{"formula": "ZrO2", "sg": "P42/nmc", "case": "(100) surface, 7.2 Å film", "xc": "DFT (LDA)", "electron affinity [eV]": 2.82, "observed": "ZrO2 (phase not stated): electron affinity 2.5 eV"}
{"formula": "monoclinic ordered Ge0.5Si0.5O2(001) slab", "sg": "P21/c, monoclinic", "case": "d_slab = 9.4 Å", "xc": "DFT-PBEsol", "electron affinity [eV]": 4.53}
{"formula": "orthorhombic ordered SnS1.5Se0.5", "sg": "Pmc21, orthorhombic", "xc": "revPBE+D3(BJ)", "volume per atom [Å³ per atom]": 22.6}
{"formula": "monoclinic Ni2CoFe3(010) slab", "sg": "C2/m, monoclinic", "case": "d_slab = 7.2 Å", "xc": "DFT-PBE", "γ_surf [J/m²]": 2.35}
{"formula": "Ta2AsP", "sg": "Imm2", "case": "neutral P-on-As antisite, 36-atom cell, from the pure elements", "xc": "SCAN", "remark": "doubtful: it includes the strain energy of another functional's geometry", "formation energy E_f [eV]": -0.73}
{"formula": "monoclinic ordered LiTa0.5Nb0.5O3", "sg": "C2, monoclinic", "xc": "DFT-PBE", "mean Nb–neighbor distance (6 nearest neighbors) [Å]": 2.003, "mean Ta–neighbor distance (6 nearest neighbors) [Å]": 2.004}
{"formula": "monoclinic InAg(100) slab", "sg": "C2/m, monoclinic", "case": "d_slab = 14.3 Å", "xc": "DFT-r2SCAN", "mean distance to the closest neighbouring atom [Å]": 2.897, "geometric slab thickness excluding atomic radii [Å]": 12.66, "min. internuclear distance [Å]": 2.844}
{"formula": "tetragonal AlCo2Ti(110) slab", "sg": "P4/mmm, tetragonal", "case": "d_slab = 4.2 Å", "xc": "PET-OMat-S (machine-learned potential)", "γ_surf [J/m²]": 1.90}